formula, system, method, remark, log₁₀ of the forward rate constant k_f (s⁻¹) at 200 °C, log₁₀ of the forward rate constant k_f (s⁻¹) at 300 °C, log₁₀ of the forward rate constant k_f (s⁻¹) at 400 °C
the reaction Mo(C6H6)* → Mo* + C6H6* on Mo(110) precovered with 10.7 O per nm², 1.12 nm² cell, harmonic transition-state theory on RPBE//rev-vdW-DF2, "the layer has a lower arrangement that the search missed; only an estimate, as no saddle converged", -8.7, -4.8, -2.1